Simulation summary

* β-Si3N4(0001) with 6.0 NH2 and 6.0 NH per nm², Cl atom (in Cl2H2NSi; bonded to Si; one of 2 alike) of the adsorbed product of the step N-SiCl3* + NH3 → N-SiCl2(NH2)* + HCl (earlier: SiCl4 binds at N-H and loses Cl as HCl), coverage 0.67 per nm²: HSE06 ΔSCF on r²SCAN+rVV10 geometries (remark: its lab check passed, but had no case like this; the product may have lower forms) Cl 2p3/2 XPS binding energy referred to the vacuum level of the surface before adsorption and calibrated to a single measured peak 203.85 eV